Computed values

We ran r2SCAN on a neutral La vacancy in LaRuCoB2 in I-4m2 (25-atom cell, from the pure elements) and found that its defect formation energy is 3.96 eV.
We ran rVV10 on S_{Mo} (q = 0) in Sn₂WMo₂S₁₀ in #1 (30-atom cell, from the pure elements) and found that its defect formation energy is 4.22 eV.
We ran PBEsol on a neutral C interstitial in NbW3Al2N6 in P1 (36-atom cell, from the pure elements) (remark: doubtful: it relaxed to a cell whose proportions differ from the given one's by over 8%) and found that its defect formation energy is 1.26 eV.
We ran PBEsol on Liᵢ (q = 0) in gadolinium sulfofluoride in #129 (24-atom cell, from the pure elements) and found that its defect formation energy is 0.32 eV.